{"compound": "BaIn4Sb2", "space_group": "C2/m", "method": "DFT-LDA", "N(E) within ~0.2 eV of E_F [states/eV per atom]": 0.300}